Simulation summary

GGA-PBEsol run on Li3BrICl (space group Cc, #9), ε_biax = -0.75% in the (100) plane finished: energy relative to the unstrained cell = 0.318 meV/atom, mean in-plane stress, positive in tension = -0.273 GPa
Stillinger-Weber (force field) run on Zn3HgS2Se2 (space group Pm, #6), uniaxially strained by +1% along [100] finished: energy relative to the unstrained cell = 0.668 meV/atom, uniaxial stress, positive in tension = 0.963 GPa
WC run on KTlI2 (space group R3m), +4.5% uniaxial strain along [11-20] finished: energy relative to the unstrained cell = 2.031 meV/atom, uniaxial stress, positive in tension = 0.338 GPa
GGA-PBEsol run on Zn2MgS2Te (space group Imm2, #44), -2.4% [100] uniaxial strain, lateral dimensions fixed finished: energy relative to the unstrained cell = 4.605 meV/atom, uniaxial stress, positive in tension = -2.564 GPa
r²SCAN run on SnHfO4 (space group Cmmm, #65), ε_biax = -0.5% in the (001) plane finished: energy relative to the unstrained cell = 0.831 meV/atom, mean in-plane stress, positive in tension = -1.865 GPa
PET-OMAD-S (machine-learned potential) run on L11 CuPt, ε_biax = +3% in the (11-20) plane finished: energy relative to the unstrained cell = 25.50 meV/atom, mean in-plane stress, positive in tension = 9.905 GPa
rMS-RPBEl run on InAlPAs (space group Pmm2), -1.5% uniaxial strain along [001] finished: energy relative to the unstrained cell = 1.332 meV/atom, uniaxial stress, positive in tension = -0.987 GPa
r²SCAN run on CaMg2N2 (space group P-3m1), -2.25% uniaxial strain along [0001], other dimensions held finished: energy relative to the unstrained cell = 4.307 meV/atom, uniaxial stress, positive in tension = -4.535 GPa
PET-OMat-S (machine-learned potential) run on Au9Pt2Ni (space group C2/m, #12), ε_biax = -1.5% in the (001) plane finished: energy relative to the unstrained cell = 3.957 meV/atom, mean in-plane stress, positive in tension = -2.661 GPa
PET-OMat-S (machine-learned potential) run on Ga2Ag2S3Te (space group C2, #5), biaxially strained by +1.5% in the (010) plane, cell otherwise fixed finished: energy relative to the unstrained cell = 3.694 meV/atom, mean in-plane stress, positive in tension = 1.571 GPa
r²SCAN run on zincblende indium phosphide, biaxially strained by -2.25% in the (110) plane, cell otherwise fixed finished: energy relative to the unstrained cell = 14.11 meV/atom, mean in-plane stress, positive in tension = -4.045 GPa
PET-OMAD-S (machine-learned potential) run on In4N2PAs (space group I-4), -1.5% biaxial strain in the (001) plane finished: energy relative to the unstrained cell = 2.955 meV/atom, mean in-plane stress, positive in tension = -1.563 GPa
r²SCAN run on CaSrBa2S4 (space group P2/m, #10), +2.25% [100] uniaxial strain, lateral dimensions fixed finished: energy relative to the unstrained cell = 3.791 meV/atom, uniaxial stress, positive in tension = 1.818 GPa
DFT-LDA run on wurtzite GaP (space group P63mc), -2.25% biaxial strain in the (11-20) plane finished: energy relative to the unstrained cell = 12.46 meV/atom, mean in-plane stress, positive in tension = -4.436 GPa
PET-MAD-S 1.6 (machine-learned potential) run on 4H-germanium, ε_biax = +2.4% in the (11-20) plane finished: energy relative to the unstrained cell = 10.17 meV/atom, mean in-plane stress, positive in tension = 2.896 GPa
GGA-PBEsol run on PbSnMg2S2Se2 (space group Cm, #8), uniaxially strained by +2% along [001] finished: energy relative to the unstrained cell = 1.333 meV/atom, uniaxial stress, positive in tension = 0.963 GPa